Calculated properties

Calculations on Te-substituted brookite TiO2 (1 Te replacing Ti per 16 formula units) (stress-free, space group P1) with r²SCAN+rVV10 (remark: not checked against measurements; the brookite cell's phonons weren't tested) yield a mean distance between titanium and its coordinating neighbours of 1.947 Å, an ECN of Ti of 5.8, a mean distance between tellurium and its coordinating neighbours of 2.056 Å and an ECN of Te of 5.3.

With r²SCAN ΔSCF on r²SCAN+rVV10 geometries, we obtain for an O atom (bonded to C, and to Ti of the surface; accepting an H bond from O) of intact adsorbed acetylacetone (enol) on pristine TiN (100) facet (coverage 0.86 per nm²) (remark: not checked against measurements) a core-level O 1s binding-energy shift (relative to O bonded to C in gaseous Hacac, after adding the adsorbate-free surface's work function) of -3.11 eV, an initial-state part of the O 1s shift (relative to O bonded to C in gaseous Hacac, after adding the adsorbate-free surface's work function) of -0.67 eV and a final-state (screening) part of the O 1s shift (relative to O bonded to C in gaseous Hacac, after adding the adsorbate-free surface's work function) of -2.44 eV.

Calculations on a single W atom adsorbed on a free-standing 1H-MoS2 monolayer containing one substitutional Nb at one Mo site with RPBE on r²SCAN+rVV10 geometries (remark: not checked against measurements; the path crosses beside the opening; a trap on the path costs more to leave; assumes that the spin changes freely) yield a ΔE‡ for passage through the sheet, relative to the landing site of 1.61 eV.

Calculations on the gas-phase dissociative ionization e⁻ + AlMe(OEt) → AlMe + OEt⁺ (rearranged) + 2 e⁻ with ωB97M-V//ωB97X-D3(BJ) (remark: not checked against measurements) yield a minimum energy thermochemically required for the reaction at 0 K of 9.44 eV.

Calculations on interstitial Ge in zinc-blende SiGe (space group F-43m) (an ordered alloy, charge +1, spin 1/2, about Cs symmetry, nucleus: Si with 4 Ge at 2.40 to 2.41 Å, 4.58 Å from the atom with the most spin, mean of 2 alike) with DD-PBE0 on HSE06 geometries (remark: this charge is never the stable one; the isotropic part lacks core polarization) yield a ²⁹Si isotropic hyperfine coupling constant of -59.0 MHz and a silicon-29 dipolar hyperfine coupling constant (A∥ − A_iso)/2 of -2.23 MHz.

With BEEF-vdW on rev-vdW-DF2 geometries, we obtain for an ordered monolayer of the phosphonic acid C11H25O3P (R-PO(OH)2 → RPO3H* + ½ H2, R = undecyl) on unmodified ruthenium (0001) (4.54 molecules per nm², 2 per cell) (remark: this kind of calculation missed its lab check; such changes were mostly too negative) a work function shift ΔΦ on coating of -2.38 eV.

With HSE06 ΔSCF on r²SCAN+rVV10 geometries, we obtain for a C atom (in C3H8HfN; bonded to 3 H and N) of the adsorbed product of the step O-H* + (O)2Hf(NEtMe)2* → (O)3Hf(NEtMe)* + HNEtMe (earlier: Hf(NEtMe)4 binds at O-H and loses NEtMe as HNEtMe, then the grafted group loses NEtMe as HNEtMe to another O-H) on surface-hydroxylated (0001) α-Al2O3 (areal density of bridging OH = 15.3 nm⁻²) (coverage 0.73 per nm²) (remark: not checked against measurements; the product may have lower forms) a change in C 1s binding energy from its value for C bonded to 3 H and one N in tetrakis(ethylmethylamido)hafnium(IV) vapour of -0.92 eV.

Calculations on Vac_C-mediated O_C diffusion in 4H-CSi (path: the lowest for long-range travel within one plane, charge 0) with HSE06 (remark: a rival form or path lies close; not checked against measurements) yield a lowest principal value of the elastic dipole difference, saddle point minus orientation-averaged ground state (positive = expansive) of -13.5 eV, an intermediate principal value of the saddle-point elastic dipole tensor relative to the orientation-averaged ground state (positive = expansive) of 6.4 eV and a maximum eigenvalue of the elastic dipole difference P_saddle − ⟨Pgs⟩, with ⟨ ⟩ the average over orientations (positive = expansive) of 17.3 eV.

With ωB97M-V//ωB97X-D3(BJ), we obtain for loss of Br⁻ from gaseous SbBr⁻ leaving a neutral Sb atom (remark: not checked against measurements) a dissociation energy at 0 K of 0.96 eV.

Calculations on bis(cyclopentadienyl)dihydridomolybdenum adsorbed on bare Pt(111) slab (1.07 nm² cell, gas at 10 Pa) with transition-state theory on r²SCAN+rVV10 (remark: its electronic state is in doubt; the adsorbed molecule has a nearly broken bond) yield a log10 θeq of the intact molecule at 250 °C, neglecting reactions of 0.0.

Calculations on the reaction Si2* → 2 Si* on Si-terminated NbSi2(10-12) with harmonic transition-state theory on r²SCAN+rVV10//rev-vdW-DF2 (remark: the same calculation in rev-vdW-DF2 missed its lab check on barriers; the saddle has no imaginary mode on a rigid slab) yield a base-10 logarithm of the forward reaction rate constant in s⁻¹ at 200 °C of 5.9, a base-10 logarithm of the forward reaction rate constant in s⁻¹ at 300 °C of 7.1, a base-10 logarithm of the forward reaction rate constant in s⁻¹ at 400 °C of 8.0 and a log10 of the backward rate constant in site⁻¹ s⁻¹ at 300 °C and unit coverages of 11.6.

Calculations on a single Ni adatom on graphene (unreacted with the surface) with PBEsol (remark: the same calculation in r2SCAN+rVV10 missed its lab check) yield an energy required to remove the adatom from the surface to vacuum as a free atom of 2.09 eV.

Calculations on an O atom (neighbours Ga at 1.84 Å (which has 4 O), Ga at 1.85 Å (4 O), In at 2.21 Å (6 O)) in non-crystalline InGaZnO4 (defect-free, quenched sample 8, 1 eV broadening, energy scale calibrated to ZnO's measured peak) with LAK with a full core hole on r²SCAN geometries (remark: not checked against measurements; a learned potential made the glass) yield an O K-edge σ_abs at peak 1 of 2 of 1.18 Mb and an O K-edge absorption cross section at the 2nd of 2 peaks of 0.32 Mb.

With r²SCAN ΔSCF, we obtain for an In atom (with a share of the trapped electrons; neighbours O at 2.19, 2.20, 2.24, 2.28 and 2.63 Å; nearest metal Ga at 2.78 Å; 1.84 Å from the defect) at an O vacancy (charge 0; the missing O was bonded to 2 In and 1 Ga; nearest metals Ga at 1.4 Å, In at 1.8 Å, In at 2.3 Å, Zn at 2.7 Å and Zn at 3.4 Å) in a-In–Ga–Zn–O with cation ratio In:Ga:Zn = 4:2:3 (remark: not checked against measurements; a learned potential made the glass) an In 3d chemical shift in binding energy, referenced to the average of all In sites in the defect-free film of -0.32 eV.

Calculations on Cu interstitial in a-W4N (relaxed from the largest voids, mean over sites) with RPBE on r²SCAN geometries (remark: not checked against measurements; a learned potential made the glass; the glass settled further at some sites) yield a solution energy referenced to bulk Cu of 1.24 eV.

Calculations on an In atom (neighbours O at 2.15, 2.15, 2.21 and 2.28 Å; H at 1.75 Å; nearest metal Zn at 2.87 Å; 1.75 Å from the defect) at interstitial H (charge -1; as H on metal; nearest metals In at 1.8 Å, In at 2.5 Å, In at 2.9 Å, In at 3.2 Å and Zn at 3.3 Å) in a-In–Ga–Zn–O with cation ratio In:Ga:Zn = 2:1:3 with LAK on r²SCAN geometries (remark: such values missed their lab check, which had only other elements; a learned potential made the glass; usually not the lowest form at this charge) yield a ¹¹⁵In quadrupolar coupling constant C_Q of -383 MHz and an electric field gradient asymmetry parameter of 0.23.

With r²SCAN with a full core hole, we obtain for the O atom (of those within 4 Å) whose 1s level changes most at an O vacancy (charge +2) in amorphous In-Ga oxide (In:Ga = 3:1) (remark: such values missed their lab check; a learned potential made the glass; some sites include a lasting rearrangement of the glass) a 1σ dispersion of the change in X-ray absorption centroid position at the oxygen K edge over 16 sites of 0.26 eV, a 5-site average of the K-edge NEXAFS centroid shift for O bonded to 2 In and 1 Ga, with respect to the same atom in the defect-free cell of -0.08 eV, a 4-site average of the K-edge NEXAFS centroid shift for O bonded to 3 In and 1 Ga, with respect to the same atom in the defect-free cell of -0.14 eV and a shift of the centroid of the O K-edge absorption (relative to the same atom without the defect, mean over the 4 sites where it's bonded to 4 In) of -0.12 eV.

Calculations on the etch step (*O)2(*S)SiF + HF(g) → (*O)2SiF2 + *SH (HF breaking the Si-S back bond; S in place of one of the site's O neighbours) on α-cristobalite SiO2(101) with 4.9 single silanols per nm² (1.63 nm² cell) with r²SCAN+rVV10 (remark: not checked against measurements) yield an adsorption energy of the pre-reaction complex (negative if exothermic) of -0.74 eV and an E_rxn (product minus isolated reactants) of -0.20 eV.

With rev-vdW-DF2, we obtain for the band of the scissor of GeH2 bonded to two Si (one mode per cell) at the reacting site before the step H* + H* → H2(g) (with one atom from each of two neighbouring top atoms that aren't dimerised (SiH-H and GeH-H); each site atom also has an outer H) on H-covered Si(001)-2×1 (2.4 nm² cell) a vibrational frequency in the harmonic approximation of 814 1/cm.

Calculations on the removal of one surface atom as GeBr4(g) on Br-adsorbed Ge(100) (θ = 6.3 Br/nm², clean starting surface: p(2×2), buckled dimers) (1.28 nm² cell) with RPBE//r²SCAN+rVV10 (remark: not checked against measurements; an upper bound) yield an energy cost of removal at the easiest site found, with any ligands abstracted from the surface of 2.88 eV.

With ωB97M-V without VV10//ωB97X-D3(BJ), we obtain for gaseous NHiPr (name: isopropylaminyl radical) a dipole moment of 1.97 D.

Calculations on a Ta_B center in zinc blende BP (neutral, 2 unpaired electrons) with HSE06 (partly with r²SCAN force constants) + T-matrix (remark: not checked against measurements; leaves out scattering by the defect's spin or reorientation; from a small supercell, whose images affect the defect strongly) yield a phonon-scattering resonance frequency f_res of 2.4 THz.

Calculations on gaseous WF2⁻ (quartet, anion of: tungsten difluoride) with ωB97X-D3(BJ) (remark: a ground state's spin is unsure) yield a centre-to-ligand W–F distance of 1.946 Å and a F–W–F interatomic angle of 180 deg.

Calculations on interstitial H near the interface of pseudomorphic Al0.25Ga0.75N on GaN(0001) (5.0 Å into the Al0.25Ga0.75N from interface 1, the Ga face, (0001), of GaN against Al0.25Ga0.75N, bonded to 1 N at charge +1, bonded to 1 Al + 2 Ga at charge -1) with HSE06 (remark: one site in one model; a metastable level; this method missed its lab check) yield an ε_vert(0→-1) − E_VBM(GaN) of 3.11 eV, an energy gained by relaxing the defect in charge state -1 from the geometry of charge state 0 of 1.14 eV, an ε_vert(-1→0) − E_VBM(GaN) of 1.00 eV, an energy gained by relaxing the defect in charge state 0 from the geometry of charge state -1 of 0.97 eV and a ΔQ = (Σ mi ΔR_i²)^½ between charge states 0 and -1 of 2.0 amu^½ Å.